Computed values

Compound  System  Method  Remark  Result
GaN(10-10) with one NH₂ on each surface Ga atom and one H on each surface N atom  C atom (in C6H6N; bonded to H and 2 C; one of 5 alike) of the adsorbed product of the step NH2* + aniline → NHPh* + NH3, coverage 1.01 per nm²  PBEsol ΔSCF on r2SCAN+rVV10 geometries  not checked against measurements; the product may have lower forms  core-level C 1s binding-energy shift (relative to C bonded to H and 2 C in gaseous aniline, 1.39 and 1.40 Å from its heavy neighbours) -1.73 eV
isolated neutral Ca–W diatomic system  lowest electronic state found, relative to the separate atoms  scalar-relativistic MP2  not checked against measurements  interaction energy (0.45 Å apart) 2703.4 eV; interaction energy (0.5 Å apart) 1936.0 eV; interaction energy (0.6 Å apart) 1064.4 eV; interaction energy (0.7 Å apart) 619.5 eV; interaction energy (0.8 Å apart) 367.5 eV; interaction energy (0.9 Å apart) 223.3 eV
dissociative ionization of gaseous TiCl₃(NH₃) into TiCl₂(NH₃) + Cl⁺ + 2 e⁻ by electron impact  -  B2GP-PLYP-D3(BJ)//ωB97X-D3(BJ)  not checked against measurements  thermochemical threshold energy at 0 K 17.39 eV
electron-induced heterolytic cleavage AsCl₂(NCO) → AsCl(NCO)⁺ + Cl⁻ in the gas phase  -  r2SCAN-D4//ωB97X-D3(BJ)  not checked against measurements  thermochemical threshold energy at 0 K 7.98 eV
gas-phase dissociative ionization e⁻ + Rh(acac)(chd) → Rh(chd)⁺ + acac + 2 e⁻  acac: acetylacetonato, chd: 1,3-cyclohexadiene  B2GP-PLYP-D3(BJ)//ωB97X-D3(BJ)  not checked against measurements  thermochemical threshold energy at 0 K 10.45 eV
SiHOH(a) → OH(a) + SiH(a) on the ruthenium (10-11) surface  -  harmonic transition-state theory on r2SCAN+rVV10//rev-vdW-DF2  the same calculation in rev-vdW-DF2 missed its lab check on barriers  log10 of the forward rate constant in s⁻¹ (200 °C) 3.9; log10 of the forward rate constant in s⁻¹ (300 °C) 5.3; log10 of the forward rate constant in s⁻¹ (400 °C) 6.3; log10 of the backward rate constant in s⁻¹ (300 °C, per site at unit coverages) 4.8
clean α-Al₂O₃(0001)  Si atom (bonded to 2 C and 2 N) of intact adsorbed SiMe2(NMe2)2, coverage 0.73 per nm²  PBEsol ΔSCF on r2SCAN+rVV10 geometries  its lab check passed, but had no case like this; at best metastable, as a reacted form is lower  core-level Si 2p3/2 binding energy (from the vacuum level of the adsorbate-free surface, calibrated to one measured line) 107.41 eV
TiO₂ in the rutile structure with La on 1 of the Ti sites and H on 1 of the interstitial sites in 16 formula units  lowest arrangement found, stress-free, space group P1, the ideal rutile cell's axes a ≤ b, single domain at 0 K and fixed strain  DFT-PBEsol  the same calculation in r2SCAN+rVV10 missed its lab check; the rutile cell is partly reconstructed; the rutile cell can't hold a distortion that may lower it; seems to include a switch that may be irreversible; the cell is polar, so this may be a frozen ferroelectric's response; undoped rutile TiO2 comes out much too soft  permittivity between fields of ±1 MV/cm (along c) 350; polarization induced by 1 MV/cm (along c, in the stiffer sense) 18.17 μC/cm²; energy density stored at 1 MV/cm (along c, in the stiffer sense) 7.41 J/cm³; polarization induced by 1 MV/cm (along c, in the softer sense) 43.55 μC/cm²; energy density stored at 1 MV/cm (along c, in the softer sense) 18.31 J/cm³